Simulation summary

compound & space group & case & functional & remark & result \\
\hline
La$_{2}$Rh$_{3}$Ge & R$\bar{3}$m & neutral Ge vacancy, 24-atom supercell & r²SCAN+D3(BJ) & - & N(E) within ~0.4 eV of E$_{F}$ 0.447 states/eV per atom \\
BaAu12 & C2/m & neutral Au vacancy (site 4 of 6), 26-atom cell, Au-rich & GGA-PBEsol & - & ΔE$_{f}$ 0.35 eV \\
ordered NbW$_{0.5}$Mo$_{0.5}$Se$_{4}$ & P3m1 & neutral Se vacancy (site 4 of 8), 36-atom supercell & rVV10 & - & N(E) within ~0.4 eV of E$_{F}$ 0.452 states/eV per atom \\
ordered Na$_{0.75}$Li$_{0.25}$N$_{3}$ & C2/m & - & PET-MAD-S 1.6 (machine-learned potential) & - & S-wave velocity of the polycrystalline material 2.568 km/s; θ$_{D}$^el 361.0 K \\
Ta$_{8}$W(100) surface & I4/mmm & slab thickness = 4.9 Å & r²SCAN & - & work function 3.72 eV \\
CaZn & R$\bar{3}$m & - & r²SCAN & - & N(E) within ~0.4 eV of E$_{F}$ 0.692 states/eV per atom \\
AgCuIn$_{2}$TeS$_{3}$ & Cm & - & r²SCAN & - & mixing energy relative to AgCuIn$_{2}$S$_{4}$ and AgCuIn$_{2}$Te$_{4}$ in the I$\bar{4}$2m structure 22.61 meV/atom \\
SrInBF6 & P1 & sheet, 1 layer & TM & doubtful & electron affinity χ 3.58 eV \\
NbMnIrAl & F-43m & (110) surface, 10.7 Å film & GGA-PBEsol & - & average nearest-neighbor distance 2.583 Å; slab thickness between the outermost nuclei 8.796 Å; smallest interatomic separation 2.526 Å \\
AgTeSe$_{4}$(010) surface & P2/c & slab thickness = 7.9 Å & GGA-PBEsol & - & work function 5.58 eV \\
ordered BeGeP$_{0.5}$Sb$_{1.5}$ & C2 & - & MACE-MPA-0+D3(BJ) (machine-learned potential) & - & K$_{0}$ 69 GPa \\
RuFeIrSi & F$\bar{4}$3m & - & GGA-PBEsol & - & K$_{0}$ 275 GPa \\